Simulation summary

Task: estimate the r²SCAN result for W3Rh5 (space group Amm2) (at 1.5 GPa).
Answer: density of states within about 0.2 eV of the Fermi level 0.764 states/eV per atom

Task: estimate the LDA result for MgRh₅ (space group P6̄2m, no. 189) ((0001) biaxial strain, ε = +1%).
Answer: density of states within about 0.2 eV of the Fermi level 1.267 states/eV per atom